First-principles data

* Na2GeBrCl3 (space group Amm2): GGA-PBEsol (remark: doubtful: the cell and its end members may not have kept one structure) E_mix (ref. Na2GeBr4 and Na2GeCl4, both Cmmm) -5.713 meV atom⁻¹
* Na2GeBr2Cl2 (space group Cmmm): WC (remark: doubtful: it includes the strain energy of another functional's geometry) E_mix (ref. Na2GeBr4 and Na2GeCl4, both Cmmm) -9.303 meV atom⁻¹